Calculated properties

bare Mo(110) surface versus an amorphous Si3N4 surface with 4.3 NH2 per nm² and 4.3 NH per nm², initial uptake of MoO2Cl2 after the inhibitor HCOOH (100 Pa; a layer with a one-molecule gap in each cell wherever it stays), precursor partial pressure 10 Pa by transition-state theory on optB88-vdW//r2SCAN+rVV10 (no better than guessing on published processes) (remark: r2SCAN+rVV10 missed its lab check on sticking probabilities; first steps on ideal surfaces, not a film's selectivity; one patch of a glass that a learned potential made; the limits are for a further step that takes 1 s or no time; the slab has a lower form; this approach missed its lab check on selectivity) -> lower limit of the common logarithm of the Mo(110)-to-Si3N4 uptake-rate ratio at 250 °C -4.0, upper limit of the log10 uptake-rate ratio Mo(110)/Si3N4 at 250 °C 4.3